Calculated properties

r2SCAN+rVV10 gives SrTiO3 perovskite (2 Y_Sr + 1 Sr vacancy per 8 f.u.) (lowest arrangement found, stress-free, space group Pmm2, pseudocubic axes a ≤ b ≤ c) (remark: not checked against measurements; the cell is polar, so this may be a frozen ferroelectric's response; omits the quantum motion that keeps real SrTiO3 non-polar; includes local shifts around the defects) a polarization estimated from nominal ionic charges of 40.3 μC cm⁻².
DFT-LDA gives SrTiO3 perovskite (epitaxial (111) film, -0.5% in-plane biaxial strain, P-1 symmetry, axes a_pc ≤ b_pc ≤ c_pc) (remark: not checked against measurements; functionals disagree on whether it's polar; omits the quantum motion that keeps real SrTiO3 non-polar) a polarization estimated from nominal ionic charges of 0.0 μC cm⁻².
DFT (PBEsol) predicts that rutile TiO2 with 3 Ti replaced by Sn in a supercell of 8 formula units (one quasi-random supercell, fully relaxed lattice, C2 symmetry, parent rutile axes a ≤ b) (remark: not checked against measurements; functionals give different space groups; the cell is polar, so this may be a frozen ferroelectric's response; undoped rutile TiO2 comes out much too soft; includes local shifts around the defects) has a polarization estimated from nominal ionic charges of 10.6 μC cm⁻².
r2SCAN+rVV10 predicts that perovskite SrTiO3:La,Al (1 La_Sr + 1 Al_Ti per 4 f.u.) (lowest arrangement found, (111) film at +2% biaxial strain, space group P1, pseudocubic axes a ≤ b ≤ c) (remark: not checked against measurements; functionals disagree on how polar it is; for one orientation of the dopants; the cell is polar, so this may be a frozen ferroelectric's response; omits the quantum motion that keeps real SrTiO3 non-polar; includes local shifts around the defects) has a polarization estimated from nominal ionic charges of 6.6 μC cm⁻².